formula & symmetry & theory & remark & ΔE$_f$ [eV/atom] \\
\hline
Sn$_2$SiGe & Imm2, orthorhombic & AM05 & doubtful: it includes the strain energy of another functional's geometry & 0.09 \\
TlSnSe3 & P-31m & rVV10 & - & -0.15 \\
CaZnGe & P63/mmc & r2SCAN meta-GGA & - & -0.62 \\
NaSnN & P6$_3$mc, hexagonal & PET-MAD-S 1.6+D3(BJ) (machine-learned potential) & - & -0.25 \\
BeCd$_3$Se$_4$ & I$\bar{4}$2m, tetragonal & PET-OMAD-S (machine-learned potential) & - & -0.61 \\
NbPt$_2$ & Immm, orthorhombic & PET-OMat-S (machine-learned potential) & - & -0.70 \\
PbGeTe3 & P-31m & DFT-LDA & - & -0.13 \\
Ti$_3$Hf & Amm2, orthorhombic & GGA-PBEsol & doubtful: it relaxed to a cell whose proportions differ from the given one's by over 8% & 0.04 \\
BaPt$_2$Zn$_3$ & P6/mmm, hexagonal & r2SCAN+D3(BJ) & - & -0.58 \\
Rb2TiCl4Br2 & I4/mmm & AM05 & doubtful: it includes the strain energy of another functional's geometry & -1.68 \\
MnPt$_5$Fe$_2$ & I4/mmm, tetragonal & BLYP & not the ground state; doubtful: it includes the strain energy of another functional's geometry & -0.20 \\
YNi$_6$P$_4$ & P$\bar{6}$m2, hexagonal & TPSS & doubtful: it includes the strain energy of another functional's geometry & -0.70 \\